a free-standing (011) film of 8 cation layers cut from polar orthorhombic (Pca21) HfO2, polar axis c, with 3 HF taken up on each face per 37 Å² cell
functional: r²SCAN+rVV10
remark: not checked against measurements
spacing between cation layers 7 and 8 (counted from the polarization's positive face): 1.743 Å

dissociation of adsorbed N2H4 into adsorbed NH2NH and H on Mo(321)
functional: harmonic transition-state theory on optB88-vdW//rev-vdW-DF2
remark: the same calculation in rev-vdW-DF2 missed its lab check on barriers
log10 of the forward rate constant in s⁻¹ (200 °C): 7.7
log10 of the forward rate constant in s⁻¹ (300 °C): 8.6
log10 of the forward rate constant in s⁻¹ (400 °C): 9.2
log10 of the backward rate constant in s⁻¹ (300 °C, per site at unit coverages): -2.1
log10 of the reaction probability per collision from the gas (300 °C): 0.0

amorphous mixed oxide of indium, gallium and zinc in the atomic proportions 2:1:3, Zn atom (neighbours O at 1.89, 1.96 and 2.16 Å; H at 1.69 Å; nearest metal Ga at 2.64 Å; 1.69 Å from the defect) at an O vacancy holding one H (charge 0; as H on metal; the missing O was bonded to 2 In, 1 Ga and 1 Zn; nearest metals Zn at 2.1 Å, In at 2.2 Å, In at 2.2 Å, Ga at 2.2 Å and Zn at 3.4 Å)
functional: r2SCAN
remark: not checked against measurements; a learned potential made the glass; the isotropic part lacks core polarization; this form is never the stable one in HSE06
isotropic ⁶⁷Zn hyperfine coupling: 41.9 MHz
principal ⁶⁷Zn hyperfine value (smallest in size): 37.8 MHz
principal ⁶⁷Zn hyperfine value (middle in size): 39.4 MHz
principal ⁶⁷Zn hyperfine value (largest in size): 48.6 MHz

gaseous InMe2(SiH3), name: dimethyl(silyl)indium
functional: ωB97X-D3(BJ)
In-C distance (center to ligand): 2.152 Å
In-Si distance: 2.549 Å
C-In-C angle: 117 degrees
smallest C-In-Si angle: 120 degrees
largest C-In-Si angle: 123 degrees

ordered Hf0.5Zr0.5O2 [Pc, #7], Pt_Hf, total magnetic moment 1 μB for q = -5 and 0 μB for q = -6
functional: r2SCAN
remark: it has rearranged away from the named sites; one charge is never the lowest (negative U); an unsure charge correction; this method missed its lab check
transition level above valence band (-5/-6): 3.39 eV
transition level below conduction band (-5/-6): 1.07 eV

IGZO [P2/m, #10], W_Ga, ordered cation arrangement, net magnetization 0 μB (q = +3), 1 μB (q = +2)
functional: r²SCAN + one-dimensional multiphonon theory with HSE06 coupling
remark: the repulsion is overstated; such values missed their lab check badly, and real capture can be far faster
direct multiphonon capture cross-section at 300 K (hole capture at charge +2): 4.5e-24 cm²

(11-27)[1-100] STGB in hcp Hf
functional: r2SCAN
remark: not checked against measurements
work of cleaving the perfect crystal on the boundary's planes: 4.30 J/m²

3C-SiC (F-43m) containing 3.0×10²¹ cm⁻³ of substitutional Al_Si (6.25% of the Si sublattice), periodically repeated neutral dopants, lattice constants fixed at the undoped r2SCAN values, no SOC
functional: HSE06 on r²SCAN geometries
remark: this method missed its lab check
calculated change in the band gap on doping (between the host-like band edges): -0.098 eV

mono-F-terminated Si(111), one F per top-layer Si, etch step (*Si)SiF3 + F2(g) → *SiF + SiF4(g) (F2 breaking the last Si-Si back bond; once the site has reacted with 2 F2), 1.15 nm² supercell
functional: r²SCAN+rVV10
remark: this method missed its lab check on barriers; a higher saddle may lie on the way; a lower path may exist; an adsorbed atom starts beneath the surface; other bonds change too; the etchant has already bound at the start; the saddle may be that of another motion
activation barrier (from an intermediate): 1.46 eV
transition-state energy (relative to the separated reactants): 0.02 eV

cobalt disilicide [Fm-3m, #225], molybdenum hopping between interstitial positions
functional: r2SCAN
Bader charge of Mo (in the lowest state): 0.30 e
magnetic moment of Mo (in the lowest state): 0.0 μB
relaxation volume (in the lowest state): 13.4 Å³
shortest Mo-Si distance (in the lowest state): 2.47 Å
shortest Mo-Co distance (in the lowest state): 2.65 Å

gas-phase dissociative ionization e⁻ + RhCp(py) → Rh(py) + Cp⁺ + 2 e⁻, py: pyridine
functional: ωB97M-V//ωB97X-D3(BJ)
remark: not checked against measurements
thermochemical threshold energy at 0 K: 11.97 eV

dissociative ionization of gaseous TiCl(NH2)3 into Ti(NH2)3 + Cl⁺ + 2 e⁻ by electron impact
functional: PBE0-D3(BJ)//ωB97X-D3(BJ)
remark: not checked against measurements
thermochemical threshold energy at 0 K: 17.44 eV

clean (110)-oriented InAs surface
functional: HSE06 ΔSCF on r²SCAN+rVV10 geometries
remark: its calibration, in a metal, may not carry over
core-level In 3d5/2 binding energy (interior line, about 5 Å deep, from the vacuum level, calibrated to one measured line): 448.98 eV
core-level As 3d5/2 binding energy (interior line, about 5 Å deep, from the vacuum level, calibrated to one measured line): 45.39 eV

excess Ru atom in non-crystalline Ir45Ta55, initial guess: largest voids, structure relaxed, mean across sites
functional: r2SCAN
remark: this method missed its lab check; a learned potential made the glass; single hops understate the barrier to diffusion
barrier of the easiest single hop: 1.46 eV

NiZr2As2 [P6_3/mmc, #194], relaxed using the r2SCAN functional
functional: LAK
mean Fermi velocity: 5.05 ×10⁵ m/s

purple gold [Fm-3m, #225], O trapped at a vacancy of Au, oxygen with 3 Al in its first coordination shell
functional: r2SCAN
Bader charge of O: -1.78 e
Bader volume of O: 15.8 Å³

RuCl4* on Ru(0001)
functional: RPBE//rev-vdW-DF2
remark: the same calculation in rev-vdW-DF2 missed its lab check on binding energies
harmonic free energy of adsorption at 10 Pa (200 °C): -2.47 eV
harmonic free energy of adsorption at 10 Pa (300 °C): -2.18 eV
harmonic free energy of adsorption at 10 Pa (400 °C): -1.90 eV

bare α-Al2O3(0001), ordered monolayer of the phosphonic acid C6H7O3P (R-PO(OH)2 → RPO3H* + H*, R = phenyl, H* on a surface anion), 2.56 molecules per nm², 1 per cell
functional: rev-vdW-DF2
remark: not checked against measurements; protons moved, so the layer isn't quite the equation's product; includes a rearrangement of the surface
reaction energy per molecule (from the uncoated surface and the gas, negative if favourable): -4.62 eV
reaction energy per area (from the uncoated surface and the gas, negative if favourable): -11.8 eV/nm²

TiO2 (anatase, 8 f.u.) with Sc on 1 of the Ti sites and Cl on 1 of the O sites, lowest-energy config. found, stress σ = 0, s.g. P1, ideal anatase axes a ≤ b
functional: r²SCAN+rVV10
remark: not checked against measurements; functionals give different space groups; includes local shifts around the defects
mean polar displacement of Ti along a: 0.071 Å
mean polar displacement of Ti along b: 0.012 Å
mean polar displacement of Ti along c: 0.022 Å

MnP-type NiSi [Pnma], Au migration by the vacancy mechanism, path: the lowest for long-range travel along one line, on Ni's site, paired with a vacancy of Ni
functional: PBEsol
remark: a rival form or path lies close; not checked against measurements
lowest principal value of the saddle's elastic dipole less the ground state's orientation average (positive if it expands the crystal): 1.4 eV
middle principal value of the saddle's elastic dipole less the ground state's orientation average (positive if it expands the crystal): 3.4 eV
highest principal value of the saddle's elastic dipole less the ground state's orientation average (positive if it expands the crystal): 6.0 eV

gas-phase reaction PCl2(OH) → PCl2 + OH
functional: a collision-limit estimate on PBE0-D3(BJ)
remark: not checked against measurements
log10 of an upper bound on the high-pressure rate constant in s⁻¹ (200 °C): -25.0
log10 of an upper bound on the high-pressure rate constant in s⁻¹ (300 °C): -17.5
log10 of an upper bound on the high-pressure rate constant in s⁻¹ (400 °C): -12.3

transformation of HCl plus SiF2(OSiH3)2 into SiF2Cl(OSiH3) plus SiH3(OH) under aqueous conditions, 1 M undissociated species in pure water, implicit solvent only
functional: r²SCAN-D4/SMD//B3LYP-D4
remark: checked against only a few measurements
Gibbs energy of reaction at 25 °C: 28.9 kJ/mol

amorphous mixed oxide of indium, gallium and zinc in the atomic proportions 2:2:1, Ga atom (bonded to 4 O and 1 H; to 4 O without the defect; 1.69 Å from the defect) at interstitial H (charge -1; as H on metal; nearest metals Zn at 1.7 Å, Ga at 1.7 Å, Ga at 3.1 Å, Ga at 3.4 Å and Zn at 3.5 Å)
functional: LAK on r²SCAN geometries
remark: such values missed their lab check; a learned potential made the glass; usually not the lowest form at this charge
quadrupole coupling C_Q of ⁷¹Ga: -11.7 MHz

dissociative ionization of gaseous RuOCl2 into RuOCl + Cl⁺ + 2 e⁻ by electron impact
functional: B2GP-PLYP-D3(BJ)//ωB97X-D3(BJ)
remark: not checked against measurements; a ground state's spin is unsure
thermochemical threshold energy at 0 K: 16.63 eV

gaseous Zr(OtBu)⁻, triplet, anion of: (tert-butoxo)zirconium
functional: PBE0-D3(BJ)//ωB97X-D3(BJ)
remark: the singlet is spin-contaminated, so the true gap is probably about twice this
electronic energy of the singlet relative to the triplet: 0.26 eV

6-cation-layer brookite TiO2(100) slab in vacuum, indexed with a = 9.2 Å, b = 5.4 Å, c = 5.1 Å, clean slab biaxially strained by +2%
functional: r²SCAN on r²SCAN+rVV10 geometries
remark: not checked against measurements; these methods wrongly put other TiO2 phases below rutile
energy relative to the bulk rutile (P42/mnm) phase without strain: 287.1 meV per cation
energy of the equally strained crystal that it was cut from relative to the bulk rutile (P42/mnm) phase without strain: -10.7 meV per cation

S-on-Al substitutional defect at a CsCl-type RuAl Σ5 (210)[001] symmetric tilt CSL boundary, 0.84 solute atoms/nm²
functional: LAK + Landauer transport
remark: the same calculation in r2SCAN missed its lab check on pure metals' clean boundaries; may not be converged
specific resistance added to the clean boundary's: 0.27 fΩ m²
specific resistance: 2.22 fΩ m²
mean electron reflection probability: 74.6 %
Landauer conductance per area: 0.3368 ×10¹⁵ S/m²

excess Ir atom in non-crystalline HfO2, charge state 0, ground-state site in each structural model, averaged over models
functional: r2SCAN
remark: this method missed its lab check; a learned potential made the glass
distance from Ir to its nearest atom: 2.02 Å

cyclo[C(CH2)CHCHCHCH] adsorbed on Sc/Si-terminated ScSi(010) (axes c < a < b)
functional: detailed balance with unit sticking on r²SCAN+rVV10//rev-vdW-DF2
remark: the same calculation in rev-vdW-DF2 missed its lab check on binding energies
log10 of the desorption rate constant in s⁻¹ (200 °C): -17.8
log10 of the desorption rate constant in s⁻¹ (300 °C): -11.6
log10 of the desorption rate constant in s⁻¹ (400 °C): -7.3

H-terminated Ge(100)-(2×1), one H per dimer atom, etch step (*Ge)2(*GeH)GeH + N2O(g) → (*Ge)(*GeH)GeH-O-*Ge + N2(g) (N2O inserting O into the Ge-Ge back bond), 1.28 nm² supercell
functional: RPBE//r²SCAN+rVV10
remark: not checked against measurements
adsorption energy before reaction (negative if bound): 0.15 eV

cubic STO, Fe_Ti, μi = μi(pure element) for every species
functional: HSE06
remark: a hybrid suits this metal reservoir poorly; not checked against measurements
formation energy with Fermi level in mid gap: 5.51 eV
most stable charge with Fermi level in mid gap: -1 e
formation energy with Fermi level at valence band top (charge +2): 5.21 eV
formation energy with Fermi level at valence band top (charge +1): 5.55 eV
formation energy with Fermi level at valence band top (charge -1): 7.18 eV
formation energy with Fermi level at valence band top (charge -2): 9.99 eV

amorphous In-Ga oxide (In:Ga = 1:2), O atom (bonded to 2 In and 1 Ga; 3.35 Å from the defect) at an O vacancy holding two H (charge 0; as two H on metals; the missing O was bonded to 1 In and 2 Ga; nearest metals Ga at 1.9 Å, In at 2.4 Å, In at 3.1 Å, Ga at 3.3 Å and Ga at 3.4 Å)
functional: r2SCAN
remark: such values missed their lab check; a learned potential made the glass; includes a lasting rearrangement of the glass
quadrupole coupling C_Q of ¹⁷O: 4.55 MHz
field-gradient asymmetry η: 0.63